An O atom (neighbours In at 2.11 Å (which has 5 O), In at 2.23 Å (5 O), In at 2.30 Å (6 O), In at 2.31 Å (6 O); 2.41 Å from the defect) at interstitial H (charge -1; as H on metal; nearest metals In at 1.9 Å, In at 2.0 Å, In at 2.8 Å, Zn at 3.0 Å and In at 3.2 Å) in In-Zn-O in the amorphous phase (In:Zn at. ratio 5:1) was studied in r²SCAN (remark: such values missed their lab check; a learned potential made the glass; usually not the lowest form at this charge; includes a lasting rearrangement of the glass), where its quadrupole coupling C_Q of ¹⁷O equals -4.23 MHz and its field-gradient asymmetry η equals 0.42.